DFT results

Calculations on ZnIn2TeS3 (space group P2/m) with r2SCAN+rVV10 yield a shear modulus G of 18 GPa and an elastic modulus (E) of 47 GPa.
With DFT-r2SCAN, we obtain for MgVO₃ (space group R3c) a shear modulus G of 94 GPa and an elastic modulus (E) of 239 GPa.
With DFT-r2SCAN, we obtain for WFe₇Al₁₂Si₁₀ (space group R3) a shear modulus G of 60 GPa and an elastic modulus (E) of 156 GPa.
With DFT-r2SCAN, we obtain for SrErS₂ (space group R-3m) a shear modulus G of 50 GPa and an elastic modulus (E) of 124 GPa.